Computed values

HSE06-D3(BJ)//r²SCAN+rVV10 gives the reaction O-Zr(MeCp)2(OMe)* + H2O → O-Zr(MeCp)2(OH)* + MeOH (co-reactant's ligand exchange; following O-H* + Zr(MeCp)2Me(OMe) → O-Zr(MeCp)2(OMe)* + CH4; the grafted Zr is bonded to one O of the surface) on SiO2(101) (α-cristobalite, 4.9 single silanols/nm²) (in-plane supercell area of 1.63 nm²) a lowest unoccupied orbital energy of the slab on the vacuum scale after the step, once any gaseous product has left of -0.97 eV.
DD-PBE0 on HSE06 geometries gives Al on Hf's site next to W on Hf's site in monoclinic HfO2 (P21/c) (charge -1, spin 1, about C1 symmetry, nucleus: Hf with 7 O at 2.02 to 2.32 Å, 3.35 Å from the atom with the most spin) (remark: hardly checked against measurements for such a metal; the isotropic part lacks core polarization) a Hf-177 isotropic HFCC of 6.01 MHz and a ¹⁷⁷Hf dipolar HFC A_dip (A∥ = A_iso + 2A_dip) of -0.17 MHz.